DFT results

At the r²SCAN level, cubic double perovskite strontium iron molybdenum oxide shows a formation energy of -2.59 eV/atom.
According to r²SCAN, K2Sr2CuO2F4 (I4/mmm) has a calculated lowest direct bandgap of 1.44 eV.
At the r²SCAN level, Cs3LiSn4 (Cmcm) shows a V/N of 45.8 Å^3/atom.
At the r²SCAN level, CuBiF6 (P-1, No. 2) shows a calculated lowest direct bandgap of 1.00 eV.
According to r2SCAN+U, Na3FeO4 (I-42m) has a maximum magnetic moment on an individual atom of 2.40 Bohr magnetons, a J_s of 0.00 T and a magnetic energy difference ΔE = E_other − E_FM (lowest-energy other order) of -1.9 meV per magnetic atom.
At the r²SCAN level, Cr5KTe8 (C2/m, No. 12) shows a density of 5.67 g/cm³, an E_hull (compound itself excluded from the hull) of -4 meV/atom, an atomisation energy per atom of 3.17 eV/atom and an electronic DOS g(E_F) of 0.21 per eV per atom.
At the HSE06 level, Bi2F9 (R-3) shows a calculated lowest direct bandgap of 4.77 eV.
According to r2SCAN+rVV10, dipotassium sulfite (P-3m1, No. 164) has a density of 2.53 g/cm³, an E_hull (compound itself excluded from the hull) of 89 meV/atom and an atomisation energy per atom of 4.15 eV/atom.
According to HSE06, LiBeCO3F (P63, No. 173) has a formation energy of -2.32 eV/atom.
At the r2SCAN+rVV10 level, AuCuI4 (P42/mcm, No. 132) shows a net spin moment of 0.00 μB/atom.
At the r²SCAN level, UMgSr2O6 (I4/m, No. 87) shows a density of 6.44 g/cm³, an E_hull (compound itself excluded from the hull) of 19 meV/atom and an atomisation energy per atom of 6.08 eV/atom.
According to r2SCAN+rVV10, MoMn2Cl7 (C2, No. 5) has a density of 3.25 g/cm³ and an atomisation energy per atom of 3.68 eV/atom.
According to r²SCAN, yttrium trichloride (P63/m, No. 176) has a G of 17 GPa and a tensile modulus of 43 GPa.
According to PBE, Co2Mn2As3S (Pm, No. 6) has a V/N of 13.5 Å^3/atom.
At the r2SCAN+rVV10 level, Pt3K2Sb (P-1, No. 2) shows a density of 8.68 g/cm³, an atomisation energy per atom of 4.22 eV/atom and an electronic DOS g(E_F) of 0.275 per eV per atom.
At the r²SCAN level, TiU2O6 (P2/c, No. 13) (remark: the magnetic order is undecided) shows a net spin moment of 0.44 μB/atom.
At the r²SCAN level, ZnSr2TeO6 (Fm-3m, No. 225) shows a density of 6.14 g/cm³ and an atomisation energy per atom of 4.66 eV/atom.
According to r²SCAN, CaFe4As2 (Cmmm) has a maximum magnetic moment on an individual atom of 2.80 Bohr magnetons, a J_s of 0.00 T, an absolute spin polarisation at the Fermi level of 0.0 % and a magnetic energy difference ΔE = E_other − E_FM (lowest-energy other order) of -6 meV per magnetic atom.
According to HSE06, lithium aluminium oxide (I-42d, No. 122) has a calculated bandgap of 6.96 eV.
According to r²SCAN, LuLiO2 (Pbca, No. 61) has a V/N of 11.6 Å^3/atom.
According to r²SCAN, BaPtF6 (R-3) has a formation energy of -2.68 eV/atom.
According to r²SCAN, TaCs3Te4 (R3c, No. 161) has a density of 4.62 g/cm³ and an E_hull (compound itself excluded from the hull) of -93 meV/atom.
At the r2SCAN+U level, nickel(II) perrhenate (P-3m1, No. 164) (remark: the magnetic order is undecided) shows a maximum magnetic moment on an individual atom of 1.73 Bohr magnetons, a J_s of 0.13 T and a magnetic energy difference ΔE = E_other − E_FM (lowest-energy other order) of 0.0 meV per magnetic atom.
According to PBEsol+U+V (U and V by linear response), CrLa2O2I4 (P21/m, No. 11) (element: Cr) has a DFT+U+V bandgap E_g (PBEsol functional) of 2.13 eV.
At the r²SCAN level, discandium carbide (R-3m, No. 166) shows a net spin moment of 0.06 μB/atom.
At the r²SCAN level, NiTiAs (P-62m, No. 189) (non-spin-polarized) shows a V/N of 13.7 Å^3/atom.
According to r²SCAN, VMn2P (Fm-3m) has a tensile modulus of 360 GPa.
At the r²SCAN level, Au2RhMg3Ho3 (P-62m, No. 189) shows a V/N of 21.6 Å^3/atom.
According to r2SCAN+rVV10, NbSiBr7Cl (C2/m, No. 12) has a density of 3.50 g/cm³, an E_hull (compound itself excluded from the hull) of 32 meV/atom and an atomisation energy per atom of 3.34 eV/atom.
According to HSE06, OsAsTe (F-43m, No. 216) has a calculated bandgap of 0.52 eV.
According to r2SCAN+rVV10, Y7As3Te3Cl6 (Cm, No. 8) has a V/N of 30.3 Å^3/atom.
At the r2SCAN+U+rVV10 level, MnRbCl4 (P-1, No. 2) shows a V/N of 27.1 Å^3/atom.